Compound; Space group; Case; Functional; Result
PbSnAs2; R3m, No. 160; (0001) in-plane biaxial strain of -1.6%; PBE+D3(BJ); "energy relative to the unstrained cell 4.480 meV/atom; mean in-plane stress, positive in tension -1.237 GPa"
GaAlNP; Pmm2, No. 25; (001) in-plane biaxial strain of -2%; LDA; "energy relative to the unstrained cell 6.867 meV/atom; mean in-plane stress, positive in tension -3.672 GPa"
In3PSb2; I-4m2, No. 119; (001) in-plane biaxial strain of +1.5%; PET-MAD-S 1.6 (machine-learned potential); "energy relative to the unstrained cell 2.802 meV/atom; mean in-plane stress, positive in tension 0.935 GPa"
D019 Ti3Ga; -; uniaxial strain ∥ [11-20]: +1.5%, transverse dimensions constant; PBEsol; "energy relative to the unstrained cell 1.902 meV/atom; uniaxial stress, positive in tension 2.685 GPa"
SiC; Cm, No. 8; uniaxial strain ∥ [010]: +1.6%, transverse dimensions constant; MACE-MPA-0 (machine-learned potential); "energy relative to the unstrained cell 2.124 meV/atom; uniaxial stress, positive in tension 3.831 GPa"
rutile TiO2; P42/mnm; +1.2% biaxial strain in the (001) plane; PBEsol; "energy relative to the unstrained cell 3.033 meV/atom; mean in-plane stress, positive in tension 4.212 GPa"
ordered Sn0.3Si0.7; R3m, No. 160; (0001) in-plane biaxial strain of -0.8%; LDA; "energy relative to the unstrained cell 1.633 meV/atom; mean in-plane stress, positive in tension -1.434 GPa"
Si2GeO6; C222, No. 21; (001) in-plane biaxial strain of -1.6%; PBEsol; "energy relative to the unstrained cell 2.892 meV/atom; mean in-plane stress, positive in tension -1.835 GPa"
MgCd2Zn2Te5; Imm2; +2% biaxial strain in the (001) plane; PET-OMAD-S (machine-learned potential); "energy relative to the unstrained cell 3.409 meV/atom; mean in-plane stress, positive in tension 0.857 GPa"
B1 SrSe; -; (001) in-plane biaxial strain of +2%; PET-MAD-S 1.6 (machine-learned potential); "energy relative to the unstrained cell 8.077 meV/atom; mean in-plane stress, positive in tension 1.991 GPa"
Li2TaNbO6; R3; +1.5% biaxial strain in the (11-20) plane, other dimensions held; CHGNet 0.3.0 (machine-learned potential); "energy relative to the unstrained cell 3.535 meV/atom; mean in-plane stress, positive in tension 3.253 GPa"
HfZrN2; P4/mmm; -2% uniaxial strain along [100]; SevenNet-0 (machine-learned potential); "energy relative to the unstrained cell 3.509 meV/atom; uniaxial stress, positive in tension -4.660 GPa"
MgCdGa2Al2O8; Imm2, No. 44; +2% uniaxial deformation along [100]; CHGNet 0.3.0 (machine-learned potential); "energy relative to the unstrained cell 1.957 meV/atom; uniaxial stress, positive in tension 2.773 GPa"
ordered Cd0.2Zn0.8Se; I-4m2, No. 119; (001) in-plane biaxial strain of +1.2%; PET-MAD-S 1.6 (machine-learned potential); "energy relative to the unstrained cell 1.492 meV/atom; mean in-plane stress, positive in tension 0.828 GPa"
SnGeSi2O8; Imm2, No. 44; (010) in-plane biaxial strain of -2%; SevenNet-0 (machine-learned potential); "energy relative to the unstrained cell 15.89 meV/atom; mean in-plane stress, positive in tension -13.84 GPa"
CrTaO4; I41md, No. 109; (110) in-plane biaxial strain of +1.6%; CHGNet 0.3.0 (machine-learned potential); "energy relative to the unstrained cell 3.511 meV/atom; mean in-plane stress, positive in tension 3.191 GPa"